DFT results

r2SCAN+D3(BJ)-ATM predicts that Ba$_2$Ir$_3$O$_8$ [C2/m] has a DOS within ~0.4 eV of E$_F$ of 0.436 states/eV per atom.

HSE06 gives an Ag dopant on an Al site (Ag$_{Al}$) (site 1 of 2) in D022 VAl$_3$ [I4/mmm] (on 1 of 27 sublattice sites) a DOS within ~0.4 eV of E$_F$ of 0.314 states/eV per atom.

HSE12s predicts that a neutral Co interstitial (Co$_{i}$) in Y$_4$Co$_4$Ga [C2/m] (periodic cell with 27 atoms) has a DOS within ~0.4 eV of E$_F$ of 0.520 states/eV per atom.

OFR2 gives an I dopant on a S site (I$_{S}$) (site 1 of 5) in Hf$_3$Ta$_2$S$_5$Se$_5$ [P3m1] (on 1 of 15 sublattice sites) a DOS within ~0.4 eV of E$_F$ of 0.323 states/eV per atom.

PBEsol predicts that Ta$_9$Re$_2$Si$_{16}$ [C2] (pair arrangement: intermediate) has a DOS within ~0.4 eV of E$_F$ of 0.381 states/eV per atom and a pair binding energy (negative = bound) of -0.948 eV.

BEEF-vdW gives Nb3WC4 [R-3m] a DOS within ~0.4 eV of E$_F$ of 0.392 states/eV per atom.

PBEsol gives Ti$_8$Ta$_2$Al$_4$C$_5$Cl [R3m] (pair arrangement: intermediate) a DOS within ~0.4 eV of E$_F$ of 0.422 states/eV per atom.

HSE06 gives an In dopant on a Zn site (In$_{Zn}$) in SrPtZn [P$\bar{6}$m2] (on 1 of 8 sublattice sites) a DOS within ~0.4 eV of E$_F$ of 0.362 states/eV per atom.